* Ge(111) with each top-layer Ge atom bearing one H, reaction Ge-H* + WF6 → Ge-WF5* + HF (ligand exchange on a hydrogen-ended surface), 1.25 nm² slab cell: HSE06-D3(BJ)//r²SCAN+rVV10 (remark: not checked against measurements; its electronic state is in doubt) adsorption energy before reaction, E(adsorbed) − E(separated) -0.30 eV
* α-cristobalite SiO$_2$(101) surface with a coverage of 4.9 F/nm², etch step (*O)2SiF2 + CF3(g) → (*O)SiF2• + *OCF3 (CF3• breaking the Si-O back bond, from the O side; once the site has reacted with 1 HF), periodic slab with a lateral area of 1.63 nm²: r²SCAN+rVV10 (remark: not checked against measurements) E$_{ads}$ = E(surface + reactant) − E(surface) − E(reactant) -0.24 eV, reaction energy at the most favourable site found (product relative to separated reactants) 1.30 eV
* diamond (110) face with all other surface sites capped by H atoms, reaction C2H4(g) → C2H4* (addition to dangling bonds; one C atom bonds to the bare site) at a bare C atom, adjacent C-H group, surface supercell of 1.07 nm²: ωB97M-V//r²SCAN+rVV10 with a CCSD(T) cluster correction (remark: not checked against measurements) adsorption energy before reaction, E(adsorbed) − E(separated) -0.25 eV, energy of reaction, from isolated reactants to product -0.11 eV
* chlorinated α-Al$_2$O$_3$(0001) (5.1 nm⁻² terminal Cl, 5.1 nm⁻² bridging OH), reaction O-H* + TiCl4 → O-TiCl3* + HCl (first ligand exchange), periodic cell with a 1.37 nm² cross section: rev-vdW-DF2//r²SCAN+rVV10 (remark: not checked against measurements) E(pre-reaction complex) − E(surface) − E(gas-phase reactant) -0.24 eV, overall reaction energy ΔE (isolated reactants → isolated products) 1.62 eV, overall reaction energy at the most favourable site found (isolated reactants → isolated products) 1.24 eV, net energy change for adsorption plus surface reaction, starting from separated reactants and excluding product desorption 1.43 eV, desorption energy of the gas-phase product 0.19 eV
* Si(100)-(2×1), with one H on each dimer atom, etch step (*Si)2(*SiH)SiH + H2O2(g) → (*Si)2SiH(OH) + *SiH(OH) (H2O2 breaking the Si-Si dimer bond; biaxially strained by -2%), 1.14 nm² cell: RPBE//r²SCAN+rVV10 (remark: not checked against measurements) E$_{ads}$ = E(surface + reactant) − E(surface) − E(reactant) 0.11 eV, ΔE$_{rxn}$ from isolated reactants to product -4.27 eV
* clean GaN(10-10), reaction NH3(g) → NH2* + H* (dissociative adsorption; NH2 goes to the Ga atom and H to the N atom) at two top atoms that face each other across a trough (bare Ga and bare N), 1.32 nm² cell: HSE06-D3(BJ)//r²SCAN+rVV10 (remark: not checked against measurements) adsorption energy before reaction, E(adsorbed) − E(separated) -1.64 eV, energy of reaction, from isolated reactants to product -1.71 eV
* clean GaAs(110) surface, reaction Mg(C5H5)2(g) → MgC5H5* + C5H5* (dissociative adsorption; MgC5H5 goes to the Ga atom and C5H5 to the As atom) at two top atoms that face each other across a trough (bare Ga and bare As), 1.35 nm² slab cell: r²SCAN+rVV10 (remark: not checked against measurements) adsorption energy before reaction, E(adsorbed) − E(separated) -0.91 eV, energy of reaction, from isolated reactants to product 0.95 eV
* clean Si$_{0.5}$Ge$_{0.5}$(100) p(2×2) with asymmetric dimers, etch step SF4(g) → F (on 1 Si) + SF3 (on 1 Ge) (SF4 breaking its S-F bond), periodic slab with a lateral area of 1.22 nm²: r²SCAN+rVV10 (remark: not checked against measurements; one random arrangement of the alloy) E$_{ads}$ = E(surface + reactant) − E(surface) − E(reactant) -0.64 eV, ΔE$_{rxn}$ from isolated reactants to product -3.64 eV
* fivefold-coordinated site on GaF$_3$(01$\bar{1}$2), ligand transfer F* + HCOOH → HCOO* + HF, which hands HCOO to a top Ga atom (originally bonded to 5 F), lateral cell area of 2.01 nm²: r²SCAN+rVV10 (remark: not checked against measurements) E$_{ads}$ of the reactant prior to reaction (more negative = stronger binding) -1.96 eV, overall reaction energy, separated reactants to separated products -1.15 eV, energy change from the separated reactants to the products as adsorbed, desorption not included -2.62 eV, product desorption energy 1.48 eV
* β-Si$_3$N$_4$(0001) (NH$_2$: 6.0 nm⁻², NH: 6.0 nm⁻²), etch step (*N)SiF3 + H2S(g) → *NH + SiF3(SH)(g) (H2S breaking the last Si-N back bond; once the site has reacted with 2 HF; the site also has a dative bond), periodic slab with a lateral area of 1.50 nm²: HSE06-D3(BJ)//r²SCAN+rVV10 with a ωB97M-V cluster correction (remark: not checked against measurements; the reference surface relaxed to a lower form) E$_{ads}$ = E(surface + reactant) − E(surface) − E(reactant) -0.35 eV
* clean aluminum (111) surface, reaction Ta(NMe2)5 → Ta(NMe2)4* + NMe2* (dissociative adsorption), 1.10 nm² slab cell: RPBE//r²SCAN+rVV10 (remark: not checked against measurements) adsorption energy before reaction, E(adsorbed) − E(separated) 0.33 eV, reaction energy relative to the separated reactants, product at the best site found 0.97 eV
* otherwise clean InN(11-20), reaction H2O(g) + H* → OH* + H2(g) (exchange with a surface group; the molecule's H atom bonds to the surface group's H atom, and the rest of the molecule stays on the surface) at a surface In atom, 1.40 nm² cell: HSE06-D3(BJ)//r²SCAN+rVV10 (remark: not checked against measurements) adsorption energy before reaction, E(adsorbed) − E(separated) -1.47 eV, reaction energy ΔE, separated reactants → separated products 0.31 eV, E$_{rxn}$ with the gaseous product still adsorbed, relative to the separated reactants 0.15 eV, desorption energy of the gaseous product 0.16 eV